crystal, symmetry, method, average distance from the Au site to its 6 nearest neighbors [Å]
AuB3O6, C2, DFT-PBE, 2.210
Au3In2Sn2, C2/m, DFT-PBE, 2.877